Calculated properties

GaCu3Pt4 in I4/mmm was studied in r²SCAN (remark: metallic, and in good metals electrons carry most of the heat), where its B/G equals 3.29, its longitudinal sound velocity equals 4.36 km s⁻¹, its speed of sound (transverse waves) equals 2.03 km s⁻¹, its average sound velocity equals 2.28 km s⁻¹, its characteristic Debye temperature Θ equals 284 K and its lower limit of lattice thermal conductivity equals 0.82 W/(m K).
InMg2SbO6 in R3 was studied in r²SCAN shifted to the HSE06 gap, where its ordinary refractive index at 589 nm equals 1.91 and its n (E ∥ c, λ = 589 nm) equals 1.89.
Within r²SCAN, orthorhombic perovskite OsCaO3 is found to have a maximum local spin magnetic moment μ_spin within a sphere of 0.94 μB and a stabilization energy of the best altermagnetic state over the best competing magnetic state of -2.0 meV per magnetic atom.
TiLiNa2F6 in P21/c was studied in HSE, where its maximum absolute local magnetic moment on Ti (atomic-sphere integration) equals 0.71 μB.
ZnSrCsCl5 in C2/c was studied in r²SCAN+rVV10, where its computed E_g^dir equals 5.30 eV.
Within r²SCAN, Cu2LaCaSi2 in P-3m1 is found to have a mean Bader effective charge Q_B of Ca of 1.42 e, a mean Bader effective charge Q_B of La of 1.55 e, a mean Bader effective charge Q_B of Cu of -0.56 e and a mean Bader effective charge Q_B of Si of -0.93 e.
Within r²SCAN with spin–orbit coupling, Ca6AsP2I3 in C2/m is found to have a r²SCAN bandgap including SOC of 1.84 eV.
InZnHfSc in P4mm was studied in r²SCAN, where its magnitude of C_Q(Hf) equals 1323 MHz, its highest Hf NQR frequency equals 284 MHz, its V_zz(Zn) equals -1.92 ×10²¹ V/m², its asymmetry parameter of the electric field gradient at Zn equals 0.00, its magnitude of C_Q(Zn) equals 5.67 MHz and its highest Zn NQR frequency equals 1.70 MHz.
Co3NiTe8 in R-3m was studied in r²SCAN+rVV10, where its volume per atom equals 23.6 Å3/atom.
InIrRuSc in Pmmm was studied in r²SCAN, where its volume-specific absorption cross-section σ_abs/V of a small sphere in H₂O (400–700 nm) equals 12 μm²/μm³ and its volume-specific absorption cross-section σ_abs/V of a small sphere in H₂O (700–1350 nm) equals 7.6 μm²/μm³.
Within r²SCAN+rVV10, RhCdRbCl6 in P312 is found to have an electron effective mass in the ab plane of 9.5 mₑ and a m_e*[001] of 6.2 mₑ.
Within r²SCAN, Au2Ca2Ge in C2/c is found to have a gold 5d occupation number per atom of 9.8, an occupied Au 5d band center relative to the Fermi level of -5.09 eV, a germanium 4s occupation number per atom of 1.7, an occupied Ge 4s band center relative to the Fermi level of -8.46 eV, a germanium 4p occupation number per atom of 3.8 and an occupied Ge 4p band center relative to the Fermi level of -2.60 eV.
NbAuGa2 in P4/mmm was studied in r²SCAN, where its reflectivity (450 nm) equals 46 %, its reflectivity (550 nm) equals 46 %, its reflectivity (633 nm) equals 46 % and its reflectivity (650 nm) equals 46 %.
Tutton's salt Tl2Fe(SO4)2·6H2O was studied in r²SCAN+U, where its hydrogen 1s occupation number per atom equals 0.4, its normalized first moment of the occupied H 1s projected density of states about the VBM equals -8.85 eV, its sulfur 3p occupation number per atom equals 1.2, its normalized first moment of the occupied S 3p projected density of states about the VBM equals -7.65 eV, its oxygen 2p occupation number per atom equals 5.0 and its normalized first moment of the occupied O 2p projected density of states about the VBM equals -5.03 eV.
Sc2Ni2Rh4B in I4/mmm was studied in r²SCAN, where its avg. Im ε_inter for λ from 800 to 2500 nm equals 29.
Within r²SCAN+rVV10 shifted to the HSE06 gap, C12H26Cl2N2O2 in P-1 is found to have a photon energy hν at the 1 per micron onset of direct absorption of 7.13 eV, a computed absorption threshold measured from the band-gap energy of 0.05 eV, a photon energy hν at the 10 per micron onset of direct absorption of 7.65 eV, a direct absorption coefficient at 589 nm of 0.00 per μm and an ideal solar cell efficiency for a 0.5 μm thick absorber with direct absorption only of 0.0 %.